First-principles data

Ni8Al2As (nickel aluminum arsenide) (space group Immm, #71) by r²SCAN → plasma energy ħω_p 3.71 eV, rms Fermi velocity ⟨v_F²⟩^(1/2) 3.21 ×10⁵ m/s, resistivity–mean free path product (ρλ) 12.9 ×10⁻¹⁶ Ω m², plasma frequency along the direction where it is lowest 2.97 eV, ħω_p (max) 4.18 eV, ρλ product along the best axis 9.85 ×10⁻¹⁶ Ω m²
Ti3Nb2Al3 intermetallic (space group Immm, #71) by r²SCAN → plasma energy ħω_p 2.63 eV, rms Fermi velocity ⟨v_F²⟩^(1/2) 2.64 ×10⁵ m/s, resistivity–mean free path product (ρλ) 20.2 ×10⁻¹⁶ Ω m², plasma frequency along the direction where it is lowest 2.34 eV, ħω_p (max) 2.92 eV, ρλ product along the best axis 17.0 ×10⁻¹⁶ Ω m²
Mg2CuAu5 (space group Pbam) by r²SCAN → plasma energy ħω_p 6.96 eV, rms Fermi velocity ⟨v_F²⟩^(1/2) 10.3 ×10⁵ m/s, resistivity–mean free path product (ρλ) 11.0 ×10⁻¹⁶ Ω m², plasma frequency along the direction where it is lowest 6.86 eV, ħω_p (max) 7.06 eV, ρλ product along the best axis 10.8 ×10⁻¹⁶ Ω m²
YAg (space group Pnma) by r²SCAN → plasma energy ħω_p 2.88 eV, rms Fermi velocity ⟨v_F²⟩^(1/2) 3.11 ×10⁵ m/s, resistivity–mean free path product (ρλ) 20.4 ×10⁻¹⁶ Ω m², plasma frequency along the direction where it is lowest 2.32 eV, ħω_p (max) 3.30 eV, ρλ product along the best axis 15.1 ×10⁻¹⁶ Ω m²